Computed values

[r2SCAN with semicore states] melt-quenched amorphous InGaZnO4 (quench rate 3 K/ps), In atom (bonded to 5 O at 2.07 to 2.24 Å), defect-free, quenched sample 2 (remark: such values missed their lab check, which had only other elements; a learned potential made the glass): ¹¹⁵In C_Q = -214 MHz
[r2SCAN+rVV10] amorphous SiO2 surface with an OH density of 4.1 nm⁻², reaction O-H* + SiH2(NEt2)2 → O-SiH2(NEt2)* + HNEt2 (SiH2(NEt2)2 = bis(diethylamino)silane), 1.45 nm² cell (remark: one patch of a glass that a learned potential made; the reference surface relaxed to a lower form; the slab has a lower form): Si–O bond length of the newly formed bond in the product = 1.68 Å
[r2SCAN+rVV10] otherwise H-covered Si(110), reaction CH3* + H* → CH4(g) (recombinative desorption) at two top atoms that surface each other across a trough (Si-CH3 and Si-H), 1.25 nm² cell: transition-state interatomic distance of the C–H bond made in the reaction = 1.28 Å, d(Si–C) at the TS (bond cleaved) = 2.17 Å, d(Si–H) at the TS (bond cleaved) = 2.14 Å, lower bound on the imaginary frequency of the transition state = 1045 cm⁻¹
[rev-vdW-DF2] atomic H on NH-precovered Ru(0001) (5.9 NH/nm²), 1.02 nm² cell: shortest interfacial H–Ru bond, adsorbate H to surface Ru = 1.85 Å
[PBEsol ΔSCF on r2SCAN+rVV10 geometries] fluorinated monoclinic HfO2(-111) with a surface F density of 18.3 × 10¹⁴ cm⁻², surface O atom (bonded to 3 Hf; 1.8 Å below the surface's top heavy atom; one of 3 alike) (remark: its lab check passed, but had no case like this; the surface is metastable, as it has a lower form): vacuum-referenced O 1s core-level binding energy calibrated against one experimental peak = 538.36 eV, O 1s core-level shift with respect to the substrate line = 0.53 eV
[r²SCAN] interstitial F at the (103)[010] symmetric tilt grain boundary in C11b MoSi2, most stable site, one solute atom per 0.99 nm²: smallest F-Si spacing around the F solute = 1.63 Å, smallest F-Mo spacing around the F solute = 2.05 Å, Bader charge of the F solute = -0.98 e, F solute Voronoi volume = 11.0 Å3
[rev-vdW-DF2] surface reaction Al(N(CH3)2)3(ads) + TaI5(ads) → Al(N(CH3)2)3I(ads) + TaI4(ads) on Al-terminated Al3Ta(110) (remark: this method puts whole depositions too far uphill): reaction energy at infinite separation of the adsorbed species = -0.77 eV
[PBE0-D3(BJ)//ωB97X-D3(BJ) (ωB97X-V for some structures)] the product complex of the gas-phase abstraction Ni(tmeda)Cl2 + SiH3 → Ni(tmeda)Cl + SiH3Cl, doublet; tmeda: tetramethylethylenediamine (remark: not checked against measurements): ΔH(298 K) relative to separated reactants = -145.8 kJ mol⁻¹
[r2SCAN+rVV10] a 3-atom Ag cluster on Mo(110), lowest form found, unreacted with the surface (remark: this method missed its lab check): island binding energy per atom with respect to well-separated adatoms (> 0 if bound) = 0.11 eV, single-atom removal energy, referenced to an isolated adatom on the surface = 0.21 eV, ΔE per atom relative to bulk metal = -0.01 eV, per-atom atomisation energy of the adsorbed cluster into gas-phase atoms, leaving the clean slab = 3.18 eV